Computed values

1. K2SrCu (R-3m): PBEsol density ρ 2.00 g/cm³, electronic density of states at the Fermi level N(EF) 0.60 per eV per atom